Simulation summary

With transition-state theory on optB88-vdW//r2SCAN+rVV10, we obtain for the reaction O-H* + HfCl4 → O-HfCl3* + HCl at a full inhibitor layer of CF3C2H4SH (bound by CF3C2H4SH + OH* → C3H4SF3* + H2O; 3.3 per nm²), less one molecule per cell, on a-HfO2 slab with 6.7 surface OH per nm² (1.19 nm² cell, gas at 10 Pa) (remark: not checked against measurements; one patch of a glass that a learned potential made; with estimated vibrations) an Arrhenius activation energy E_a with the adsorbed state as initial state, T = 250 °C of 0.78 eV, a log10 of the first-order rate constant for reaction of the adsorbed species, in s⁻¹, at 250 °C of 5.6, a log10 of the rate constant of the reverse reaction in s⁻¹ at 250 °C of 11.1, an E_a for desorption of the gaseous product (Arrhenius, 250 °C) of 0.21 eV, a log10(k_des/s⁻¹) of the gaseous product at 250 °C of 12.2 and a log10 of the probability of reaction per gas-surface collision at 250 °C of 0.0.